Computed values

Compound	Symmetry	Case	Theory	Remark	Surface energy [J/m2]	experimental value
KAgSb2S4	C2	(100) surface, 10.2-Å-thick slab	PBE+D3	doubtful: it includes the strain energy of another functional's geometry	0.3	-
delta-WN	P-6m2	(11-20) surface, 8.6 Å film	DFT (PBE)	-	1.7	-
fcc Pd	-	(111) surface, 9.1-Å-thick slab	DFT (PBE)	-	1.3	Pd (fcc, Fm-3m): mean surface energy = 2.1 J/m²
rutile IrO2	-	(100) surface, 11.3-Å-thick slab	MACE-MPA-0 (machine-learned potential)	-	1.8	-
CaPd2Ge2	I4/mmm	(100) surface, 4.4-Å-thick slab	DFT (r2SCAN)	doubtful: it includes the strain energy of another functional's geometry	1.0	-
In2CS	P3m1	(11-20) surface, 5.7-Å-thick slab	DFT (PBEsol)	-	0.9	-
orthorhombic MnP	Pnma	(001) surface, 11.7 Å film	DFT (PBE)	-	1.9	-
rock-salt YSb	-	(001) surface, 6.1-Å-thick slab	revPBE	doubtful: it includes the strain energy of another functional's geometry	0.5	-
NaBiS2	R-3m	(11-20) surface, 8.1-Å-thick slab	PET-OMAD-S (machine-learned potential)	-	0.4	-
WTiSi2	Imm2	(100) surface, 9.3-Å-thick slab	DFT (PBEsol)	-	2.4	-
Sc3AlN4	R-3m	(11-20) surface, 4.6-Å-thick slab	MACE-MPA-0 (machine-learned potential)	-	2.6	-
Ge2Si5C	I-4	(100) surface, 13.2-Å-thick slab	DFT (PBE)	-	1.3	-